Crystal, Space group, System, Theory, Remark, Result
Mg2SeI2, P-3m1, "2D form, thickness of 3 layers", DFT-r2SCAN, -, calculated minimum direct band gap 3.705 eV
Ba2UCu2S5, C2/m, "neutral copper-on-sulfur antisite defect (site 1 of 3), 30-atom cell, μi = μi(pure element)", DFT-r2SCAN, doubtful: it includes the strain energy of another functional's geometry, energy of formation 4.38 eV
AgAlSiO4, I-4, -, DFT-HSE06, -, calculated largest gap near EF 4.061 eV; calculated HOMO-LUMO energy gap ΔEHL 4.061 eV
Sr2PdIn2, C2/m, -, PET-MAD-S 1.6 (machine-learned potential), -, bulk modulus 38 GPa